| Crystal | Case | Method | Remark | Result |
|---|---|---|---|---|
| C on O's site in a stack of amorphous SiO2 between TaN(001) electrodes with 4.0 more O per nm² | 2.3 Å from the electrode's outer plane at interface 1, at a site bonded to 1 Si + 1 Ta, 8.0×10¹³ per cm² | LAK | one site in one model | number of electrons transferred from the defect to the electrode (Bader) -0.24; q_B(C), the net Bader charge -1.76 e |
| H_i in an W(110)/a-Al₂O₃/W(110) stack | d = 1.1 Å from the electrode's outermost plane, interface 1, 8.8×10¹³ cm^-2 | LAK | one site in one model; unstable Bader basins | number of electrons transferred from the defect to the electrode (Bader) -0.40; q_B(H), the net Bader charge -0.53 e |
| Ti substituting for Zr in a TiN(001)/monoclinic ZrO₂(010)/TiN(001) stack | at interface 1, 2.0 Å away from the last atomic plane of the electrode, bonded to 1×N and 6×O, 9.2×10¹³ cm⁻² | LAK | one site in one model | number of electrons transferred from the defect to the electrode (Bader) -0.27; q_B(Ti), the net Bader charge 2.15 e |
| interstitial O in a TiN(001)/m-HfO₂(010)/TiN(001) stack with an excess of 3.7 O per nm² | d = 1.7 Å from the electrode's outermost plane, interface 1, 9.4×10¹³ cm^-2 | DFT (r2SCAN) | one site in one model | number of electrons transferred from the defect to the electrode (Bader) -1.01; shortest bond length of the O atom, to Ti 1.94 angstrom; q_B(O), the net Bader charge -1.19 e |